Q: What does PBEsol give for a single adsorbed Al atom on Al(111) surface-alloyed with Zr to 25% of the top layer (remark: the same calculation in r2SCAN+rVV10 missed its lab check on metal adatoms; the added element's arrangement is assumed)?
A: The energy of adsorption from the free atom (negative for stable adsorption) is -2.859 eV.

Task: estimate the RPBE result for an isolated Co adatom on strained Cu(111) (in-plane εxx = εyy = −3%) (remark: the same calculation in r2SCAN+rVV10 missed its lab check on metal adatoms).
Answer: energy of adsorption from the free atom (negative for stable adsorption) -2.321 eV

Task: estimate the RPBE result for a single W adatom on the Ru(0001) surface alloy with 25 at.% Zn in the outermost layer (remark: the same calculation in r2SCAN+rVV10 missed its lab check on metal adatoms; the added element's arrangement is assumed).
Answer: energy of adsorption from the free atom (negative for stable adsorption) -6.483 eV